compound  system  functional  remark  result
SiOCH model surface of methylated a-SiO2 (2.8 Si-CH3/nm², 1.4 OH/nm²)  inhibitor layer of (dimethylamino)dimethyl(3,3,3-trifluoropropyl)silane (bound by SiMe2(C2H4CF3)(NMe2) + H* → SiC5H10F3* + C2H7N), in-plane cell area 1.45 nm²  rev-vdW-DF2//r2SCAN+rVV10  r2SCAN+rVV10 missed its lab check on layers' densities and losses; another form might fill its gaps; one patch of a glass that a learned potential made; the slab may have a lower form  saturation coverage, until sites run out or further molecules gain over 0.5 eV less than the first 0.7 molecules per nm²
amorphous HfO2 with 6.7 OH per nm²  inhibitor layer of 1,2,4-triazole (bound by triazole + OH* → C2H2N3* + H2O), 1.19 nm² cell  ωB97M-V//r2SCAN+rVV10  r2SCAN+rVV10 missed its lab check on layers' densities and losses; one patch of a glass that a learned potential made  saturation coverage, until sites run out or further molecules gain over 0.8 eV less than the first 4.2 molecules per nm²